| Compound | Space group | System | Theory | Remark | Result |
|---|---|---|---|---|---|
| Al₃Sc | Pm-3m | chromium-on-scandium substitution (Cr_Sc) | r2SCAN meta-GGA | not checked against measurements | solution energy (against bulk Cr and bulk Sc) 1.99 eV |
| excess Rh atom in non-crystalline Ni₆₀Nb₄₀ | - | initial guess: largest voids, structure relaxed, mean across sites | r2SCAN meta-GGA | not checked against measurements; a learned potential made the glass | solution energy (against bulk Rh) -0.28 eV |
| excess Mg atom in non-crystalline GeO₂ | - | net charge +2, Fermi energy at midgap, cell average over ground-state sites | r2SCAN+rVV10 on r2SCAN geometries | not checked against measurements; a learned potential made the glass | solution energy (against bulk Mg) -3.88 eV; solution energy (against a free Mg atom) -5.69 eV |
| an extra Ga atom in amorphous Si3N4 | - | charge +3, Fermi level at mid-gap, mean over cells' lowest sites | HSE06 on r2SCAN geometries | not checked against measurements; a learned potential made the glass; the guest binds to a flaw of the glass in some cells | solution energy (against a free Ga atom) -0.14 eV |
| GeS₂ in the amorphous state | - | one H2 molecule, lowest-energy site in one cell, centered 3.12 Å from the nearest atom of the pristine glass, shortest contact H–S 2.98 Å | r2SCAN+rVV10 | not checked against measurements; a learned potential made the glass | solution energy (from the free gas, negative if bound) -0.10 eV; zero-point correction to the solution energy 0.07 eV |
| fluorosilicate glass (SiOF) with 7% F (modelled as Si36F8O68) | - | one Ne atom, at one cell's lowest site, centred 3.12 Å from the nearest atom of the undisturbed glass, closest contact Ne to F 3.14 Å | PBE0-D3(BJ) on r2SCAN+rVV10 geometries | not checked against measurements; the glass is a bond-switching model | solution energy (from the free gas, negative if bound) -0.08 eV |
| ZrO₂ in the amorphous state | - | one Ar atom, lowest-energy site in one cell, centered 1.65 Å from the nearest atom of the pristine glass, shortest contact Ar–O 2.69 Å | r2SCAN+rVV10 | not checked against measurements; a learned potential made the glass; bonds of the glass change | solution energy (from the free gas, negative if bound) 1.84 eV; zero-point correction to the solution energy 0.03 eV |
| excess Pd atom in non-crystalline TaN | - | initial guess: largest voids, structure relaxed, mean across sites | PBEsol on r2SCAN geometries | not checked against measurements; a learned potential made the glass; the glass settled further at some sites | solution energy (against bulk Pd) 0.21 eV |
| NbN | P-6m2 | ruthenium-on-niobium substitution (Ru_Nb), Δμi ≤ 0 and vacancy E_f ≥ 0 as the only bounds on the rich limits, no limits from other compounds | RPBE on r2SCAN geometries | not checked against measurements | solution energy (Nb-rich, Ru from bulk Ru) 3.51 eV; solution energy (N-rich, Ru from bulk Ru) 1.60 eV |
| Ti₂N | P4₂/mnm | fluorine trapped by the nitrogen vacancy, F coordinated by 6 Ti, vacancy formation energy included, F from HF releasing H₂, removed N referenced to elemental N | r2SCAN+rVV10 on rescaled r2SCAN geometries | not checked against measurements | solution energy (without zero-point energy) 3.79 eV; solution energy (with zero-point energy from r2SCAN) 3.74 eV |
| NiSi | Pnma | platinum-on-nickel substitution (Pt_Ni) | RPBE on r2SCAN geometries | not checked against measurements | solution energy (against bulk Pt and bulk Ni) -0.26 eV |
| excess K atom in non-crystalline SrTiO₃ | - | net charge +1, Fermi energy at midgap, cell average over ground-state sites | r2SCAN meta-GGA | not checked against measurements; a learned potential made the glass | solution energy (against bulk K) -1.80 eV; solution energy (against a free K atom) -2.65 eV |
| Hf | P6₃/mmc | substitutional tungsten (W_Hf) | optB86b-vdW on r2SCAN geometries | not checked against measurements | solution energy (against bulk W) 1.29 eV |
| AlN in the amorphous state | - | one H2O molecule, lowest-energy site in one cell, centered 2.11 Å from the nearest atom of the pristine glass, shortest contact H–N 1.39 Å | PBE0-D3(BJ) on r2SCAN+rVV10 geometries | not checked against measurements; a learned potential made the glass; for the intact gas, which may also react with the glass | solution energy (from the free gas, negative if bound) 0.63 eV |
| NiAl | Pm-3m | zirconium-on-aluminum substitution (Zr_Al) | r2SCAN meta-GGA | not checked against measurements | solution energy (against bulk Zr and bulk Al) 1.22 eV |
| Rh | Fm-3m | N trapped at a vacancy, N next to 5 Rh, including the vacancy's formation, N taken from NH3 with release of H2 | PBEsol on rescaled r2SCAN geometries | not checked against measurements | solution energy (without zero-point energy) 3.94 eV; solution energy (with zero-point energy from r2SCAN) 3.52 eV |
| amorphous silicon oxycarbide with 9% C and no H (modelled as Si42C10O64) | - | one Xe atom, at one cell's lowest site, centred 3.46 Å from the nearest atom of the undisturbed glass, closest contact Xe to O 3.49 Å | r2SCAN on r2SCAN+rVV10 geometries | not checked against measurements; the glass is a bond-switching model | solution energy (from the free gas, negative if bound) -0.06 eV |
| an extra Zn atom in densified amorphous SiO2 | - | charge +2, Fermi level at mid-gap, mean over cells' lowest sites | r2SCAN+rVV10 on r2SCAN geometries | not checked against measurements; the glass is a bond-switching model | solution energy (against bulk Zn) 2.28 eV; solution energy (against a free Zn atom) 0.60 eV |
| excess Sn atom in non-crystalline TiSi | - | initial guess: largest voids, structure relaxed, mean across sites | PBEsol on r2SCAN geometries | not checked against measurements; a learned potential made the glass | solution energy (against bulk Sn) 1.26 eV |
| IrAl | Pm-3m | interstitial P, most stable site, P next to 2 Al and 4 Ir, P taken from PH3 with release of H2 | r2SCAN meta-GGA | not checked against measurements; the real crystal is probably full of vacancies, unlike this ideal one; the small cell strains the interstitial, raising its energy | solution energy (without zero-point energy) 6.99 eV; solution energy (with zero-point energy) 6.84 eV |
| excess Cu atom in non-crystalline Si₄O₅N₂ | - | net charge +1, Fermi energy at midgap, cell average over ground-state sites | HSE06 on r2SCAN geometries | not checked against measurements; a learned potential made the glass | solution energy (against a free Cu atom) -2.07 eV |
| TaC | Fm-3m | ruthenium-on-tantalum substitution (Ru_Ta) | r2SCAN meta-GGA | not checked against measurements | solution energy (against bulk Ru and bulk Ta) 3.15 eV |
| Mo | Im-3m | bound vacancy–oxygen pair, O coordinated by 5 Mo, vacancy formation energy included, O from H₂O releasing H₂ | RPBE on rescaled r2SCAN geometries | not checked against measurements | solution energy (without zero-point energy) 2.85 eV; solution energy (with zero-point energy from r2SCAN) 2.63 eV |
| Ru | P6₃/mmc | bound vacancy–hydrogen pair, H coordinated by 3 Ru, vacancy formation energy included, H referenced to gas-phase H₂ | r2SCAN meta-GGA | not checked against measurements | solution energy (without zero-point energy) 2.60 eV; solution energy (with zero-point energy) 2.64 eV |